Crystal; Space group; Case; Functional; Result
AlGa7Se8; P3m1; neutral V_Ga (site 7 of 7), periodic cell with 48 atoms; r²SCAN+D4; "theoretical largest energy gap near the Fermi level 0.533 eV; theoretical ε(lowest unoccupied) − ε(highest occupied) 0.000 eV"
Au8Cu2Mn; -; (110) slab, around 8 Å in thickness, indices relative to the ordered structure's axes, outermost Au exchanged for Ag; PBEsol+DMFT; "largest local d moment surviving at long times in the paramagnet 3.939 μ_B; largest unscreened (instantaneous) d-shell local moment 4.010 μ_B"
Be2Hg2STe3; Pmm2; Mg_Be (next to 4 Te), site fraction 1/8; HSE12; "theoretical largest energy gap near the Fermi level 1.267 eV; theoretical ε(lowest unoccupied) − ε(highest occupied) 1.267 eV"
Co4FeNi(11-20) slab; P3m1; thickness t = 4.9 Å; HSE12; theoretical VBM–CBM gap 0.00 eV
Si6VW2; I4/mmm; -; PBEsol; heat of formation -0.48 eV atom⁻¹
ScVO4 (scandium vanadate); P2/c; (010) facet, thickness t = 5.2 Å; r2SCAN; surface energy σ 0.22 J/m^2
Cu2Li2S4Ti(001) slab; I-42m; thickness t = 5.6 Å; r²SCAN+rVV10; theoretical VBM–CBM gap 1.88 eV
Ga3InSe4; P6_3mc; S_Se (site 4 of 4), site fraction 1/24; rVV10; theoretical ε(lowest unoccupied) − ε(highest occupied) 0.152 eV
HfMoNiTi; P4mm; neutral V_Ti, pure-element reservoirs, 32-atom supercell; r2SCAN; energy of formation 3.29 eV
Cs2AgInCl6 (cesium silver indium chloride); I4/mmm; Se_Cl, site fraction 1/18; r2SCAN; "theoretical largest energy gap near the Fermi level 1.016 eV; theoretical ε(lowest unoccupied) − ε(highest occupied) 0.000 eV"
Ti3Rh2Pt2; C2/m; (001) surface, 12.6 Å film; r²SCAN+SOC; work function φ 4.44 eV
Cu12NiPt; P-1; -; HSE06; V/N 12.1 Å³/atom